Calculated properties

compound, symmetry, method, theoretical E_g^dir [eV]
orthorhombic SrB2S4, Cccm, revPBE0, 4.386